DFT results

derived from Eliashberg theory (on r2SCAN's linear response, with PBEsol's spin-orbit correction) predicts that WMo2Tc (Fm-3m, cubic) (spin-orbit: if heavy) has a depairing current density without defects of 439 MA/cm².
derived from Eliashberg theory (on r2SCAN's linear response, with PBEsol's spin-orbit correction) predicts that Ba3Au4Al4 (Immm, orthorhombic) (spin-orbit: if heavy) has a depairing current density without defects of 7 MA/cm².